Computed values

Calculations on Mg3InSe4 (P-43m) with r2SCAN+rVV10 yield an ε″ (interband, 0.5 eV) of 0.00, an ε″ (interband, 0.75 eV) of 0.00, an ε″ (interband, 1 eV) of 0.00, an ε″ (interband, 1.25 eV) of 0.34, an ε″ (interband, 1.5 eV) of 1.3 and an ε″ (interband, 2 eV) of 1.1.

With r2SCAN, we obtain for La2Pd6AuB (C2/m) an ε″ (interband, 3 eV) of 11 and an ε″ (interband, 5 eV) of 7.4.

With r2SCAN, we obtain for NiCu8Au2 (C2/m) an ε″ (interband, 0.5 eV) of 50, an ε″ (interband, 0.75 eV) of 19, an ε″ (interband, 1 eV) of 20, an ε″ (interband, 1.25 eV) of 20, an ε″ (interband, 1.5 eV) of 15 and an ε″ (interband, 2 eV) of 12.

Calculations on LaCo2Al9 (I41/amd) with r2SCAN yield an ε″ (interband, 3 eV) of 19 and an ε″ (interband, 5 eV) of 9.1.

With r2SCAN, we obtain for Ba2PdZn3Sn4 (P-4m2) an ε″ (interband, 3 eV) of 13 and an ε″ (interband, 5 eV) of 7.0.

With r2SCAN+rVV10, we obtain for TiIrSe4 (C2/m) an ε″ (interband, 0.5 eV) of 8.4, an ε″ (interband, 0.75 eV) of 21, an ε″ (interband, 1 eV) of 9.2, an ε″ (interband, 1.25 eV) of 17, an ε″ (interband, 1.5 eV) of 10 and an ε″ (interband, 2 eV) of 13.

Calculations on NiRhCuSb (F-43m) with r2SCAN yield an ε″ (interband, 3 eV) of 11 and an ε″ (interband, 5 eV) of 7.0.

With r2SCAN, we obtain for YNi2B (P6_222) an ε″ (interband, 0.5 eV) of 71, an ε″ (interband, 0.75 eV) of 41, an ε″ (interband, 1 eV) of 32, an ε″ (interband, 1.25 eV) of 32, an ε″ (interband, 1.5 eV) of 28 and an ε″ (interband, 2 eV) of 21.

With r2SCAN, we obtain for La4Mg3Zn (P4/mmm) an ε″ (interband, 0.5 eV) of 51, an ε″ (interband, 0.75 eV) of 32, an ε″ (interband, 1 eV) of 34, an ε″ (interband, 1.25 eV) of 35, an ε″ (interband, 1.5 eV) of 27 and an ε″ (interband, 2 eV) of 19.

Calculations on YbMnSb2 (P4/nmm) with r2SCAN yield an ε″ (interband, 0.5 eV) of 67, an ε″ (interband, 0.75 eV) of 54, an ε″ (interband, 1 eV) of 18, an ε″ (interband, 1.25 eV) of 14, an ε″ (interband, 1.5 eV) of 14 and an ε″ (interband, 2 eV) of 12.

With r2SCAN, we obtain for Mg3Pd4Ga (I4/mmm) an ε″ (interband, 3 eV) of 6.3 and an ε″ (interband, 5 eV) of 5.5.

Calculations on LaCo2Al10 (Cmcm) with r2SCAN yield an ε″ (interband, 0.5 eV) of 75, an ε″ (interband, 0.75 eV) of 58, an ε″ (interband, 1 eV) of 46, an ε″ (interband, 1.25 eV) of 39, an ε″ (interband, 1.5 eV) of 38 and an ε″ (interband, 2 eV) of 34.

Calculations on Cu9Zn2Ga (P4/mmm) with r2SCAN yield an ε″ (interband, 3 eV) of 8.8 and an ε″ (interband, 5 eV) of 6.2.

With r2SCAN, we obtain for CaLaAl2 (Amm2) an ε″ (interband, 0.5 eV) of 40, an ε″ (interband, 0.75 eV) of 29, an ε″ (interband, 1 eV) of 26, an ε″ (interband, 1.25 eV) of 27, an ε″ (interband, 1.5 eV) of 22 and an ε″ (interband, 2 eV) of 15.

Calculations on Ba2RhIrZn6 (R-3m) with r2SCAN yield an ε″ (interband, 3 eV) of 9.0 and an ε″ (interband, 5 eV) of 6.2.

Calculations on MgCu2 (P6_3/mmc) with r2SCAN yield an ε″ (interband, 0.5 eV) of 105, an ε″ (interband, 0.75 eV) of 68, an ε″ (interband, 1 eV) of 32, an ε″ (interband, 1.25 eV) of 14, an ε″ (interband, 1.5 eV) of 7.4 and an ε″ (interband, 2 eV) of 8.0.

With r2SCAN, we obtain for Pd8Ge2Bi (C2/m) an ε″ (interband, 3 eV) of 11 and an ε″ (interband, 5 eV) of 6.3.

Calculations on Y4Co3Ga16 (P4/mmm) with r2SCAN yield an ε″ (interband, 0.5 eV) of 33, an ε″ (interband, 0.75 eV) of 32, an ε″ (interband, 1 eV) of 42, an ε″ (interband, 1.25 eV) of 38, an ε″ (interband, 1.5 eV) of 38 and an ε″ (interband, 2 eV) of 30.

Calculations on MgNbRu2 (Fm-3m) with r2SCAN yield an ε″ (interband, 3 eV) of 40 and an ε″ (interband, 5 eV) of 12.

Calculations on InTa2S6 (P-3m1) with r2SCAN yield an ε″ (interband, 0.5 eV) of 10, an ε″ (interband, 0.75 eV) of 8.6, an ε″ (interband, 1 eV) of 7.1, an ε″ (interband, 1.25 eV) of 7.5, an ε″ (interband, 1.5 eV) of 11 and an ε″ (interband, 2 eV) of 8.7.

Calculations on V5Mo7 (C2/m) with r2SCAN yield an ε″ (interband, 0.5 eV) of 66, an ε″ (interband, 0.75 eV) of 50, an ε″ (interband, 1 eV) of 41, an ε″ (interband, 1.25 eV) of 39, an ε″ (interband, 1.5 eV) of 33 and an ε″ (interband, 2 eV) of 27.

Calculations on BaRh2Sn3 (Cmcm) with r2SCAN yield an ε″ (interband, 0.5 eV) of 59, an ε″ (interband, 0.75 eV) of 37, an ε″ (interband, 1 eV) of 31, an ε″ (interband, 1.25 eV) of 23, an ε″ (interband, 1.5 eV) of 19 and an ε″ (interband, 2 eV) of 13.

Calculations on Ba2Pd6As3 (P-62m) with r2SCAN yield an ε″ (interband, 0.5 eV) of 40, an ε″ (interband, 0.75 eV) of 37, an ε″ (interband, 1 eV) of 25, an ε″ (interband, 1.25 eV) of 23, an ε″ (interband, 1.5 eV) of 20 and an ε″ (interband, 2 eV) of 16.

With r2SCAN, we obtain for Y3Mg3PdPtCu (P-6) an ε″ (interband, 3 eV) of 8.7 and an ε″ (interband, 5 eV) of 4.9.